{"formula": "ordered In0.5Ga0.5As0.375Sb0.625", "sg": "Pmm2", "xc": "r2SCAN meta-GGA", "lattice parameter along the a axis [Å]": 4.357, "length of lattice vector b [Å]": 4.373, "lattice constant c [Å]": 24.77}
{"formula": "AlB2-type VB2", "sg": "P6/mmm", "case": "lanthanum on the vanadium site (La_{V}), 1/8 substitution", "xc": "r²SCAN+SOC", "ΔE_sub [eV]": 6.48}
{"formula": "Co8Ni", "sg": "I4/mmm", "case": "neutral Co vacancy (next to 11 Co and 1 Ni), 27-atom cell, Ni-rich", "xc": "PET-OMat-S (machine-learned potential)", "formation energy [eV]": 1.69}
{"formula": "Rh5NiAl4", "sg": "P4/mmm", "case": "neutral Rh vacancy (site 1 of 3), 40-atom cell", "xc": "GGA-PBEsol", "DOS near E_F (about ±0.4 eV) [states/eV per atom]": 0.630, "spin polarization near the Fermi level [%]": -34.47, "total spin magnetic moment of the cell [μB]": 5.614, "max. atomic spin moment m_s [μB]": 0.829}
{"formula": "KCuFCl2", "sg": "I4/mcm", "xc": "GGA-PBEsol", "lowest zone-center optical phonon frequency (negative if imaginary) [cm^-1]": -28.65}
{"formula": "ScPd4CuGa2", "sg": "P4/mmm", "case": "neutral antisite palladium on the scandium sublattice (Pd_{Sc}), 32-atom host supercell, chemical potentials taken from the elemental phases", "xc": "PET-OMAD-S (machine-learned potential)", "remark": "doubtful: it relaxed to a cell whose proportions differ from the given one's by over 8%", "formation energy [eV]": 1.16}
{"formula": "ZnTe", "case": "tantalum on the zinc site (Ta_{Zn}), 1/16 substitution", "xc": "HSE06 hybrid DFT", "remark": "doubtful: it includes the strain energy of another functional's geometry", "ΔE_sub [eV]": 3.68}
{"formula": "RbSc5Te8", "sg": "C2/m", "case": "neutral vacant tellurium site (Va_{Te}) (site 1 of 4), supercell of 28 atoms", "xc": "B1WC", "calculated energy gap between occupied and unoccupied states [eV]": 0.000}
{"formula": "LiSrZnF6", "sg": "P312", "xc": "r²SCAN+D4+SOC", "remark": "doubtful: it includes the strain energy of another functional's geometry", "E_form [eV per atom]": -2.95}
{"formula": "YNbN2(11-20)", "sg": "P63/mmc", "case": "6.3 Å thick", "xc": "r2SCAN meta-GGA", "electron work function [eV]": 3.07}
{"formula": "PuOI", "sg": "P4/nmm", "case": "isolated sheet, 2-layer", "xc": "rev-vdW-DF2", "remark": "doubtful", "electron work function [eV]": 4.50}
{"formula": "TiNbVSn", "sg": "F-43m", "xc": "PBEsol+DMFT", "maximum long-time d-shell magnetic moment in the paramagnetic phase [μB]": 0.414, "largest instantaneous d-electron local moment [μB]": 2.026}
{"formula": "CrIr(100)", "sg": "Cmmm", "case": "11.4 Å thick", "xc": "r2SCAN meta-GGA", "remark": "doubtful", "E_surf [J/m^2]": 2.12}
{"formula": "UO2", "sg": "Fm-3m", "xc": "GGA-PBEsol", "lattice parameter along the a axis [Å]": 5.356, "expt.": "a = 5.481 Å (cubic)"}
{"formula": "Ga2AlN3", "sg": "Pm", "case": "neutral vacant gallium site (Va_{Ga}) (site 1 of 4), supercell of 48 atoms", "xc": "GGA-PBEsol", "total spin magnetic moment of the cell [μB]": 3, "max. atomic spin moment m_s [μB]": 0.505}
{"formula": "Mn2Ir2Co2GaSi", "sg": "P-4m2", "case": "In substituting for Ga, 1 in 4", "xc": "GGA-PBEsol", "ΔE_sub [eV]": 1.20}
{"formula": "Ca4Ag3Bi8", "sg": "P-4m2", "case": "neutral Bi-on-Ag antisite (site 2 of 3), 30-atom cell, from the pure elements", "xc": "GGA-PBEsol", "remark": "doubtful", "formation energy [eV]": 0.42}
{"formula": "RbNa2Au3Bi2", "sg": "R-3m", "xc": "SevenNet-l3i5+D3(BJ) (machine-learned potential)", "Voigt–Reuss–Hill shear modulus [GPa]": 11.82, "isotropic Young's modulus in the Voigt–Reuss–Hill (VRH) scheme [GPa]": 31.39, "C11 [GPa]": 55.30, "C12 [GPa]": 37.12, "C13 [GPa]": 21.80, "C33 [GPa]": 28.85}
{"formula": "D03 Fe3Ge(110)", "case": "8.0 Å thick", "xc": "MGGAC", "electron work function [eV]": 4.74}
{"formula": "hafnon (HfSiO4)", "case": "lead on the hafnium site (Pb_{Hf}), 1/6 substitution", "xc": "M11", "calculated widest gap in the density of states around E_F [eV]": 8.775, "calculated energy gap between occupied and unoccupied states [eV]": 8.775, "expt.": "undoped HfSiO4 (amorphous): band gap 6.0 eV"}
{"formula": "ordered In0.125Ga0.875Te0.25Se0.75", "sg": "P1", "case": "antimony on the tellurium site (Sb_{Te}) (next to 1 Ga and 2 In), 1/4 substitution", "xc": "rVV10", "lattice parameter along the a axis [Å]": 3.902, "length of lattice vector b [Å]": 6.897, "lattice constant c [Å]": 17.00, "avg. dopant–NN distance (3 neighbors) [Å]": 2.792, "volumetric strain based on volume per atom [%]": -0.671}
{"formula": "Ca3STe2", "sg": "P63/mmc", "xc": "r2SCAN meta-GGA", "average volume per atom [A^3/atom]": 29.4}
{"formula": "WRhPtNi", "sg": "I-4m2", "xc": "OFR2", "DOS near E_F (about ±0.4 eV) [states/eV per atom]": 0.742}
{"formula": "ordered W0.25Mo0.75Se1.75Te0.25", "sg": "P3m1", "case": "indium on the tungsten site (In_{W}), 1/4 substitution", "xc": "MS0", "calculated energy gap between occupied and unoccupied states [eV]": 0.000}
{"formula": "kesterite-type Cu2ZnSnS4", "case": "ruthenium on the zinc site (Ru_{Zn}), 1/5 substitution", "xc": "PBEsol+DMFT", "maximum long-time d-shell magnetic moment in the paramagnetic phase [μB]": 1.480, "largest instantaneous d-electron local moment [μB]": 1.933}
{"formula": "Ni5Cu3In4", "sg": "P2/m", "xc": "r2SCAN meta-GGA", "DOS near E_F (about ±0.4 eV) [states/eV per atom]": 0.490}
{"formula": "Mg3Rh2NiIn3(10-10)", "sg": "P-62m", "case": "19.6 Å thick", "xc": "HSE06 hybrid DFT", "calculated bandgap energy [eV]": 0.00}
{"formula": "Ru2PtNi", "sg": "R3m", "case": "(11-20) surface, 4.0 Å film", "xc": "r2SCAN meta-GGA", "average nearest-neighbor distance ⟨d_NN⟩ [Å]": 2.475, "z_max − z_min of the slab's atomic positions [Å]": 2.691, "smallest interatomic separation [Å]": 2.308}
{"formula": "TiAu9(010)", "sg": "C2/m", "case": "6.0 Å thick", "xc": "EAM (force field)", "E_surf [J/m^2]": 1.03}
{"formula": "Ti2MoRh", "sg": "Fm-3m", "xc": "GGA-PBEsol", "average volume per atom [A^3/atom]": 14.6}
{"formula": "ZrMoWO8", "sg": "Cm", "xc": "OFR2", "remark": "doubtful: it relaxed to a cell whose proportions differ from the given one's by over 8%", "average electron effective mass [m_0]": 1.11}
{"formula": "CaInN", "sg": "P4/nmm", "xc": "MS0", "remark": "doubtful: it includes the strain energy of another functional's geometry", "E_form [eV per atom]": -0.58}